C₁₀H₆N₁₂O₈ [No. 14]; r2SCAN+rVV10; electrons per atom (filled shells, N 2p): 3.0; band centre from the valence band top (filled shells, N 2p): -3.84 eV
C₈H₁₁N₃O₄Zn [No. 2]; r2SCAN+rVV10; electrons per atom (filled shells, Zn 3d): 10; band centre from the valence band top (filled shells, Zn 3d): -4.50 eV; electrons per atom (filled shells, C 2p): 2.5; band centre from the valence band top (filled shells, C 2p): -5.18 eV; electrons per atom (filled shells, O 2p): 4.8; band centre from the valence band top (filled shells, O 2p): -3.46 eV
CaLa2NiPt8 [R-3m]; r2SCAN; electrons per atom (filled shells, Pt 5d): 9.0; band centre from the Fermi level (filled shells, Pt 5d): -3.30 eV
PbYCuTe3 [Cmcm]; r2SCAN+rVV10; electrons per atom (filled shells, Te 5s): 1.8; band centre from the valence band top (filled shells, Te 5s): -11.16 eV; electrons per atom (filled shells, Te 5p): 4.6; band centre from the valence band top (filled shells, Te 5p): -2.62 eV
Al₂HfO₅ [No. 63]; r2SCAN; electrons per atom (filled shells, Al 3p): 0.7; band centre from the valence band top (filled shells, Al 3p): -3.43 eV; electrons per atom (filled shells, Hf 5d): 1.7; band centre from the valence band top (filled shells, Hf 5d): -3.19 eV; electrons per atom (filled shells, O 2p): 5.1; band centre from the valence band top (filled shells, O 2p): -2.24 eV
HfZrTiNb [No. 99]; r2SCAN; electrons per atom (filled shells, Nb 4d): 4.5; band centre from the Fermi level (filled shells, Nb 4d): -1.64 eV
Ba₂CdBiP [No. 11]; r2SCAN+rVV10; electrons per atom (filled shells, Bi 6p): 4.7; band centre from the valence band top (filled shells, Bi 6p): -1.63 eV; electrons per atom (filled shells, P 3p): 4.9; band centre from the valence band top (filled shells, P 3p): -1.53 eV
Eu(BF4)Cl [Pmn21]; r2SCAN; electrons per atom (filled shells, Cl 3p): 5.4; band centre from the valence band top (filled shells, Cl 3p): -5.23 eV; electrons per atom (filled shells, F 2p): 5.1; band centre from the valence band top (filled shells, F 2p): -8.44 eV
Bi₂₅MnO₄₀ [No. 5]; r2SCAN+U; electrons per atom (filled shells, Bi 6s): 1.7; band centre from the valence band top (filled shells, Bi 6s): -8.59 eV; electrons per atom (filled shells, Bi 6p): 1.4; band centre from the valence band top (filled shells, Bi 6p): -3.77 eV; electrons per atom (filled shells, Mn 3d): 4.8; band centre from the valence band top (filled shells, Mn 3d): -4.34 eV
Au₂MnAl [No. 123]; r2SCAN; electrons per atom (filled shells, Au 5d): 9.6; band centre from the Fermi level (filled shells, Au 5d): -5.58 eV; electrons per atom (filled shells, Mn 3d): 5.5; band centre from the Fermi level (filled shells, Mn 3d): -3.54 eV; electrons per atom (filled shells, Al 3p): 2.6; band centre from the Fermi level (filled shells, Al 3p): -4.52 eV
C₁₀H₆Cl₄CuF₂N₂ [No. 2]; r2SCAN+rVV10; electrons per atom (filled shells, Cu 3d): 9.3; band centre from the valence band top (filled shells, Cu 3d): -2.06 eV; electrons per atom (filled shells, C 2p): 2.6; band centre from the valence band top (filled shells, C 2p): -5.77 eV; electrons per atom (filled shells, N 2p): 3.5; band centre from the valence band top (filled shells, N 2p): -5.48 eV
BaZrV₂O₈ [No. 12]; r2SCAN; electrons per atom (filled shells, Ba 5p): 6.0; band centre from the valence band top (filled shells, Ba 5p): -10.08 eV; electrons per atom (filled shells, Zr 4d): 1.7; band centre from the valence band top (filled shells, Zr 4d): -3.00 eV; electrons per atom (filled shells, V 3d): 2.9; band centre from the valence band top (filled shells, V 3d): -2.83 eV